Calculated properties

When substitutional Ba on the Te site in paratellurite (tellurium dioxide) is calculated with r2SCAN with HSE06 band edges (remark: such peaks were too low in GaN), the PL peak position for radiative electron capture by the 0 charge state is 1.16 eV.

When Sc(CH3NCH2)(N(CH3)2) adsorbed on Sc/Si-terminated ScSi(010) (axes c < a < b) is calculated with rev-vdW-DF2, the shortest Sc–Si bond length between adsorbate and surface is 2.60 Å, the d_min(Sc_ads-Sc_surf) is 3.20 Å, the shortest C–Sc bond length between adsorbate and surface is 2.46 Å, the shortest N–Sc bond length between adsorbate and surface is 2.19 Å, the longest Sc–C bond in the adsorbed species is 2.70 Å and the longest Sc–N bond in the adsorbed species is 2.16 Å.

When Y on Hf's site next to interstitial H in monoclinic HfO2 (P21/c) (net spin 1 μB at charge -1 and 0 μB at charge -2, in a metastable form at charge -2) is calculated with HISS + one-dimensional multiphonon theory with HSE06 coupling (remark: one charge is never the lowest (negative U); a lower electronic state was found; the pair isn't bound at some charges; such values missed their lab check badly, and real capture can be far faster), the direct multiphonon electron capture cross-section at room temperature, charge state -1 is 4e-19 cm².

We ran DD-RSH-CAM on substitutional Pb on the Al site in InAl3As4 (P-43m) (alloy with ordered site occupancies) and found that its d_NN(Pb–As) at q = +1 is 2.67 Å, its off-center displacement of Pb (charge state +1) is 0.00 Å, its d_NN(Pb–As) at q = -1 is 2.82 Å and its off-center displacement of Pb (charge state -1) is 0.18 Å.

We ran transition-state theory on RPBE//r2SCAN+rVV10 on the reaction F* + H* → HF(g) (recombinative desorption) at facing atoms of two dimer rows (Ge-F and Sn-H) on otherwise H-saturated Ge(001)(2×1) (2.56 nm² simulation cell) (remark: r2SCAN+rVV10 missed its lab check on barriers; a state with two lone dangling bonds may have a lower, spin-polarized form) and found that its log10 of the rate constant in s⁻¹ at 300 °C is -0.1, its log10 of the rate constant in s⁻¹ at 400 °C is 1.8 and its log10 of the rate constant in s⁻¹ at 500 °C is 3.3.

We ran harmonic transition-state theory on RPBE//rev-vdW-DF2 on the reaction ScCp3* → ScCp2* + (Cp)* on Al/Sc-terminated Al3Sc(111) precovered with 6.9 H per nm² (periodic surface cell of 2.03 square nanometres) (remark: the surface itself rearranges; the search may have missed a lower arrangement of the layer; any barrier to entering the layer is left out; only an estimate, as no saddle converged; may be too fast, as any rise to the separated fragments isn't counted) and found that its log10(reaction probability per collision from the gas) at 300 °C, site blocking by the layer ignored is -12.3.

We ran DD-RSH-CAM + a hydrogenic model with r2SCAN's band mass on Au at an interstitial site in BiSbTe3 (P2/m) (alloy with ordered site occupancies) (remark: an unsure finite-size correction; a lower state may be missing; spin-orbit coupling matters here, and is left out; less sure for a partly filled d or f shell; this method missed its lab check) and found that its (0/+) CTL above the VBM is 0.47 eV and its (0/+) CTL below the CBM is 0.00 eV.

When the O atom (of those within 4 Å) whose 1s level changes most at an O vacancy holding one H (charge -1; with two electrons trapped on metals) in amorphous phase of In-Ga-Zn-O with 1:3:2 cation stoichiometry is calculated with HSE06 on r2SCAN geometries (remark: such values missed their lab check; a learned potential made the glass; some sites may ionize in a larger cell; some sites aren't minima in HSE06; some sites include a lasting rearrangement of the glass; most sites are probably less stable than at charge +1), the ¹⁷O NMR quadrupolar coupling magnitude abs(C_Q), averaged over 26 sites is 4.36 MHz, the minimum absolute nuclear quadrupole coupling constant C_Q of oxygen-17 among 26 sites is 2.07 MHz, the greatest magnitude of C_Q = e²qQ/h for ¹⁷O among 26 sites is 6.49 MHz, the site-to-site variation in the absolute ¹⁷O quadrupole coupling constant C_Q (1σ, 26 sites) is 1.17 MHz, the absolute value of C_Q(¹⁷O), averaged over the 7 sites with 2 Ga + 1 Zn coordination is 5.07 MHz and the absolute value of C_Q(¹⁷O), averaged over the 3 sites with 1 Ga + 2 Zn coordination is 5.32 MHz.

We ran DFT-HSE06 on an O-vacancy defect with H and F added, near the a-HfO2/a-SiO2 heterointerface (1.2 Å deep in a-HfO2, measured from interface 1) (remark: one site in one model) and found that its M_tot (spin) for charge state +1 is 1 Bohr magnetons and its Hirshfeld spin moment of the Hf atom carrying the most spin, charge state +1 is 0.37 Bohr magnetons.

We ran r2SCAN+rVV10 on the reaction Ti* + 4 F* + 4 HI(g) → Ti vacancy + TiI4(g) + 4 HF(g) at a top Ti atom (originally bonded to 4 O and 2 F) on fluorinated anatase TiO2(101) with an F coverage of 10.3 nm⁻² (in-plane supercell area: 1.16 nm2) (remark: this method missed its lab check on which materials etch) and found that its net reaction energy per atom removed is 4.76 eV.

We ran DFT-HSE06 on a near-interfacial V_Ge center in a HfO2-on-Ge(001) stack (HfO2/Ge(001) interface 1 at the upper face of the Ge, 1.8 Å deep in Ge, site with Ge coordination number 4) (remark: one site in one model; the defect moves or rebonds away from this site; includes a wider rearrangement of the stack; not converged with the cell's size; this method missed its lab check) and found that its effective correlation energy U for defect charge q = +2 is 1.06 eV and its effective correlation energy U for defect charge q = +1 is 0.93 eV.

When P at an interstitial site in TiAl3 (titanium trialuminide) (I4/mmm) (P2 partial pressure of 1 bar, provided no compound precipitates) is calculated with RPBE on rescaled r2SCAN geometries (remark: not checked against measurements), the common logarithm of the equilibrium P-to-host atom ratio in solid solution at 100 °C is -16.6, the common logarithm of the equilibrium P-to-host atom ratio in solid solution at 400 °C is -11.4 and the common logarithm of the equilibrium P-to-host atom ratio in solid solution at 800 °C is -9.0.

We ran binary-encounter-Bethe (BEB) theory on Hartree-Fock orbitals with an ωB97M-V threshold on gaseous RuI(CO)3 (name: tricarbonyliodoruthenium) (remark: not checked against measurements) and found that its total electron-impact ionization cross section at 10 eV is 0.734 Å².

When substitutional W on the Ga site in beta-gallium oxide (charge +1, spin 1, on the Ga site with 6 O at a mean 2.00 Å, about C1 symmetry, nucleus: Ga with 6 O at 1.91 to 2.13 Å, 3.13 Å from the atom with the most spin) is calculated with DFT-HSE06 (remark: the isotropic part lacks core polarization), the A_iso(⁶⁹Ga) is 98.2 MHz and the b(⁶⁹Ga) (axial hf term, A∥ = a + 2b) is 1.49 MHz.

We ran HSE06-D3(BJ)//r2SCAN+rVV10 on the reaction Sn(NMe2)* + 3 F* → Sn vacancy + SnF3(NMe2)(g) at a top Sn atom (originally bonded to 5 O and 1 F) on surface-fluorinated rutile-type SnO2(110) with an areal F density of 9.3 nm⁻² (in-plane supercell area: 1.29 nm2) (remark: not checked against measurements; a ligand is more a radical than an anion; electrons also move or pair; its electronic state is in doubt; sensitive to the slab's thickness) and found that its energy to desorb the etch product is 6.01 eV.

When substitutional Au on the Ga site in luzonite Ga3AlAs4 (ordered alloy, elemental reference states for all atomic chemical potentials) is calculated with DFT-HSE06 (remark: not converged with the cell's size; a lower state may be missing; not checked against measurements), the defect formation energy at the valence band maximum (q = 0) is 2.77 eV.

When the aqueous reaction in which F⁻ breaks the Ge-Ge bond of the Ge model cluster Ge(OH)2F-GeH3 (associative attack at 1 molar etchant, with 3 more water molecules included explicitly) is calculated with PBE0-D3(BJ)/SMD//B3LYP-D4 (remark: this method missed its lab check; B3LYP-D4 and ωB97M-V disagree, so the saddle may be misplaced; a lower path may exist; ωB97M-V's barriers for Ge and SiGe are far above those from measured etch rates), the ΔG‡ at 25 °C (maximum rise in G from the reactants or any prior minimum) is 145.6 kJ mol⁻¹ and the per-bond log10 TST rate (rate in s⁻¹) for 1 M etchant at T = 25 °C is -12.7.

When the gas-phase reaction WH2Br3 + H2 → WH3Br2 + HBr is calculated with CCSD(T)//ωB97X-D3(BJ) (remark: the same calculation in ωB97M-V missed its lab check on activation energies; the saddle lies below the separated products; strong spin-orbit coupling is left out; its basis overbinds saddles with such heavy atoms, so the barrier is probably too low), the H(TS) − H(separated reactants) at 298 K on the doublet (S = 1/2) surface is 99.8 kJ mol⁻¹.

We ran harmonic transition-state theory on rev-vdW-DF2 on the reaction Si3H8* → SiH3SiHSiH3* + H* on Si-terminated IrSi(011) (axes b < a < c) precovered with 4.4 PF3 per nm² (periodic surface cell of 1.57 square nanometres) (remark: this method missed its lab check on clean surfaces' barriers; an adsorbate has partly split) and found that its log₁₀(k_−1/s⁻¹), reverse step, per site with θ = 1 for each reacting adsorbate, T = 300 °C is -3.8.

When near-interface N_Si–H complex in SiO2/Si(001) model 3 (0.8 Å deep in a-SiO2, measured from interface 1) is calculated with TASK (remark: one site in one model; one charge is only metastable; the same calculation in HSE06 missed its lab check), the trap energy E_T − E_V for the 0/-1 transition, referenced to the Si valence band is 1.13 eV.

We ran rev-vdW-DF2 on Ti(N(CH3)2)2Cl2 adsorbed on Si-terminated C49-TiSi2(021) (axes a < c < b) (remark: some starts fell apart, so it may be short-lived) and found that its change in zero-point energy upon adsorption is 0.08 eV, its net Bader charge of the adsorbate is -0.96 e, its change in work function due to adsorption of one adsorbate per 1.36 nm² is -0.57 eV and its upper end of the adsorbate's harmonic vibrational spectrum is 3018 cm⁻¹.

We ran harmonic transition-state theory on RPBE//rev-vdW-DF2 on the reaction HiPr-amd* → iPr-amd* + H* on Al/Cu-terminated θ-CuAl2(101) (HiPr-amd: N,N'-diisopropylacetamidine, iPr-amd: N,N'-diisopropylacetamidinate) and found that its log10 k_fwd (s⁻¹) at 200 °C is 3.7, its log10 k_fwd (s⁻¹) at 300 °C is 5.3, its log10 k_fwd (s⁻¹) at 400 °C is 6.4, its log₁₀(k_−1/s⁻¹), reverse step, per site with θ = 1 for each reacting adsorbate, T = 300 °C is 4.2 and its log10 of the probability of reaction per surface impingement from the gas at 300 °C is -12.6.

When a Ga atom (bonded to 4 O and 1 H; to 5 O without the defect; 2.07 Å from the defect) at an O vacancy holding one H (charge +1; as H on metal; the missing O was bonded to 2 In and 2 Ga; nearest metals Ga at 2.1 Å, In at 2.2 Å, Ga at 2.4 Å, In at 2.9 Å and In at 3.4 Å) in amorphous ternary oxide containing indium and gallium in a mole ratio of 1 to 1 is calculated with DFT-r2SCAN (remark: not checked against measurements; a learned potential made the glass; the structure isn't a minimum in HSE06; without the cell's charged background, about 0.2 eV higher per unit of positive charge; with the core hole its sign may differ), the initial-state Ga 1s core-level binding energy shift relative to the Ga average in the defect-free film is 0.75 eV and the ΔE_B(Ga 1s, initial state) with respect to the same site in the defect-free cell is 0.66 eV.

We ran harmonic transition-state theory on rev-vdW-DF2 on the reaction Rh(EtCp)(cod)* → Rh(cod)* + (EtCp)* on Rh(211) precovered with 7.3 CO per nm² (1.78 nm² cell, cod: 1,5-cyclooctadiene) (remark: this method missed its lab check on clean surfaces' barriers; may be too fast, as any rise to the separated fragments isn't counted) and found that its log10 k_fwd (s⁻¹) at 200 °C is 6.0, its log10 k_fwd (s⁻¹) at 300 °C is 7.2, its log10 k_fwd (s⁻¹) at 400 °C is 8.1 and its log10(reaction probability per collision from the gas) at 300 °C, site blocking by the layer ignored is 0.0.